A V$_{O}^{×}$ center (next to 1 Ge and 2 Pd) in a sheet of Pd$_{2}$GeO$_{6}$ (simulation box of 27 atoms) was studied in HSE06, where its z$_{max}$ − z$_{min}$ of the atomic positions equals 2.029 Å, its mean outward displacement of first-shell atoms from the defect site equals 0.018 Å and its maximum host-atom displacement Δr$_{max}$ equals 0.239 Å.

A V$_{Hf}^{×}$ center (site 2 of 4) in a sheet of ZrHf$_{4}$STe$_{9}$ (simulation box of 30 atoms) was studied in PBEsol, where its z$_{max}$ − z$_{min}$ of the atomic positions equals 3.828 Å.

Within r2SCAN, a V$_{In}^{×}$ center (site 1 of 4) in a sheet of GaIn$_{2}$TeSe$_{2}$ (simulation box of 36 atoms) is found to have a z$_{max}$ − z$_{min}$ of the atomic positions of 5.514 Å, a mean outward displacement of first-shell atoms from the defect site of 0.081 Å and a maximum host-atom displacement Δr$_{max}$ of 0.836 Å.

Within r2SCAN, neutral antisite vanadium on the Te sublattice in a sheet of VHf$_{2}$S$_{4}$Te$_{2}$ (simulation box of 27 atoms) is found to have a z$_{max}$ − z$_{min}$ of the atomic positions of 3.841 Å, a mean outward displacement of first-shell atoms from the defect site of 0.253 Å and a maximum host-atom displacement Δr$_{max}$ of 0.647 Å.